Simulation summary

CdSnP2 [I-42d], in the unit cell of ZnSnP2 / r2SCAN meta-GGA / average nearest-neighbor distance: 2.441 angstrom / average distance from the Cd site to its 4 nearest neighbors: 2.461 angstrom
Sr2Cd4AlInSi2 [C2], on the lattice of Sr2Zn4AlInSi2 / r2SCAN meta-GGA / average nearest-neighbor distance: 2.655 angstrom / mean first-shell distance ⟨R⟩ for the Cd site: 2.648 angstrom
GaAl2P3 [P3m1], -3.6% biaxial strain in the (0001) plane, other dimensions held / r2SCAN meta-GGA / average nearest-neighbor distance: 2.304 angstrom / min. Al–1NN distance: 2.303 angstrom / maximum first-shell bond length around aluminum: 2.334 angstrom
HfRePtSe6 [P3m1], on the lattice of HfZrPtSe6 / r²SCAN+rVV10 / average nearest-neighbor distance: 2.590 angstrom / average distance from the Re site to its 6 nearest neighbors: 2.582 angstrom
orthorhombic tridymite (SiO2) [C2221], +1.6% uniaxial strain along [100], other dimensions held / HSE06 hybrid DFT / average nearest-neighbor distance: 1.605 angstrom / min. Si–1NN distance: 1.600 angstrom / maximum first-shell bond length around silicon: 1.611 angstrom
wolframite-type InNbO4, +4.5% shear, axes [100] and [010] / HSE06 hybrid DFT / average nearest-neighbor distance: 1.939 angstrom / min. O–1NN distance: 1.858 angstrom / maximum first-shell bond length around oxygen: 2.210 angstrom
SrAg2PbS4 [I222], in the unit cell of SrAg2GeS4 / DFT (PBEsol) / average nearest-neighbor distance: 2.536 angstrom / average distance from the Pb site to its 4 nearest neighbors: 2.856 angstrom
In3NAs2 [P3m1], on the lattice of In3NP2 / r2SCAN meta-GGA / average nearest-neighbor distance: 2.371 angstrom / average distance from the As site to its 4 nearest neighbors: 2.524 angstrom
PtGa [P63/mmc], on the lattice of PtSn / r2SCAN meta-GGA / average nearest-neighbor distance: 2.746 angstrom / average distance from the Ga site to its 6 nearest neighbors: 2.753 angstrom
ScInPbCl6 [P312], in the unit cell of ScInPbBr6 / HSE06 hybrid DFT / average nearest-neighbor distance: 2.687 angstrom / mean first-shell distance ⟨R⟩ for the Cl site: 2.530 angstrom
Sr3In2SnGe [Imm2], in the unit cell of Sr3Al2SnGe / r2SCAN meta-GGA / average nearest-neighbor distance: 2.966 angstrom / average distance from the In site to its 3 nearest neighbors: 2.699 angstrom
In3Ga3P4Sb2 [P3m1], in the unit cell of In3Ga3As4Sb2 / r2SCAN meta-GGA / average nearest-neighbor distance: 2.552 angstrom / average distance from the P site to its 4 nearest neighbors: 2.570 angstrom
PtAg3 [Pm-3m], +2% biaxial strain in the (111) plane, other dimensions held / r2SCAN meta-GGA / average nearest-neighbor distance: 2.884 angstrom / min. Pt–1NN distance: 2.884 angstrom / maximum first-shell bond length around platinum: 2.922 angstrom
Y2Se3 [R-3c], in the unit cell of Sc2Se3 / r2SCAN meta-GGA / average nearest-neighbor distance: 2.658 angstrom / average distance from the Y site to its 6 nearest neighbors: 2.711 angstrom
KSnFI2 [P2_1/m], (001) in-plane biaxial strain of +3%, no out-of-plane cell relaxation / r²SCAN+D3(BJ) / average nearest-neighbor distance: 2.659 angstrom / min. I–1NN distance: 3.180 angstrom / maximum first-shell bond length around iodine: 3.214 angstrom
Li2TlGaTe4 [I-4], uniaxially strained by +2% along [001], zero transverse strain / r2SCAN meta-GGA / average nearest-neighbor distance: 2.709 angstrom / min. Te–1NN distance: 2.640 angstrom / maximum first-shell bond length around tellurium: 2.892 angstrom
AlSiO3 [P-31m], in the unit cell of InSiO3 / HSE06 hybrid DFT / average nearest-neighbor distance: 1.798 angstrom / average distance from the Al site to its 6 nearest neighbors: 2.053 angstrom
SrLaAgAl [F-43m], in the unit cell of SrLaAgSn / r2SCAN meta-GGA / average nearest-neighbor distance: 3.403 angstrom / average distance from the Al site to its 8 nearest neighbors: 3.403 angstrom
SnGe2 [P-3m1], (0001) in-plane biaxial strain of +1%, no out-of-plane cell relaxation / r2SCAN meta-GGA / average nearest-neighbor distance: 2.524 angstrom / min. Ge–1NN distance: 2.468 angstrom / maximum first-shell bond length around germanium: 2.635 angstrom
MgCd5Te6 [C222], +3% shear, axes [010] and [001] / HSE06 hybrid DFT / average nearest-neighbor distance: 2.820 angstrom / min. Cd–1NN distance: 2.833 angstrom / maximum first-shell bond length around cadmium: 2.850 angstrom
HfSnO4 [Cmmm], (001) in-plane biaxial strain of -4.5%, no out-of-plane cell relaxation / r2SCAN meta-GGA / average nearest-neighbor distance: 1.985 angstrom / min. Sn–1NN distance: 1.974 angstrom / maximum first-shell bond length around tin: 2.035 angstrom
Y4AsBiSb2 [Cmmm], (001) in-plane biaxial strain of -3.6%, no out-of-plane cell relaxation / r2SCAN meta-GGA / average nearest-neighbor distance: 2.930 angstrom / min. Bi–1NN distance: 3.056 angstrom / maximum first-shell bond length around bismuth: 3.101 angstrom
CuSc2O [R3m], +3% biaxial strain in the (0001) plane, other dimensions held / r2SCAN meta-GGA / average nearest-neighbor distance: 2.405 angstrom / min. Sc–1NN distance: 2.260 angstrom / maximum first-shell bond length around scandium: 2.356 angstrom
LaAu4Zn [F-43m], in the unit cell of LaPt4Zn / r2SCAN meta-GGA / average nearest-neighbor distance: 2.836 angstrom / average distance from the Au site to its 6 nearest neighbors: 2.692 angstrom
K2NaLuF6 [I4/m], in the unit cell of Rb2NaLuF6 / r2SCAN meta-GGA / average nearest-neighbor distance: 2.274 angstrom / average distance from the K site to its 12 nearest neighbors: 3.111 angstrom
Pt2GeSi [Cm], on the lattice of Sn2GeSi / DFT (PBEsol) / average nearest-neighbor distance: 2.377 angstrom / average distance from the Pt site to its 8 nearest neighbors: 3.042 angstrom
Cu3Si [P4/mmm], in the unit cell of Ru3Si / DFT (PBEsol) / average nearest-neighbor distance: 2.571 angstrom / mean first-shell distance ⟨R⟩ for the Cu site: 2.681 angstrom
Sr3CoO6 [C2/m], in the unit cell of Ba3CoO6 / r2SCAN meta-GGA / average nearest-neighbor distance: 2.061 angstrom / mean first-shell distance ⟨R⟩ for the Sr site: 2.804 angstrom
CdHg5S2Se4 [P1], +1% biaxial strain in the (001) plane, other dimensions held / r2SCAN meta-GGA / average nearest-neighbor distance: 2.617 angstrom / min. Se–1NN distance: 2.679 angstrom / maximum first-shell bond length around selenium: 2.697 angstrom
HfTiO4 [Pmn21], on the lattice of HfZrO4 / r2SCAN meta-GGA / average nearest-neighbor distance: 2.027 angstrom / average distance from the Ti site to its 9 nearest neighbors: 2.334 angstrom
Mg2CdZn3Te6 [P3m1], (0001) in-plane biaxial strain of +2.4%, no out-of-plane cell relaxation / r2SCAN meta-GGA / average nearest-neighbor distance: 2.739 angstrom / min. Mg–1NN distance: 2.803 angstrom / maximum first-shell bond length around magnesium: 2.822 angstrom
Pb4Zn2Se5Te [P-3m1], on the lattice of Pb4Cd2Se5Te / r2SCAN meta-GGA / average nearest-neighbor distance: 3.008 angstrom / average distance from the Zn site to its 6 nearest neighbors: 2.908 angstrom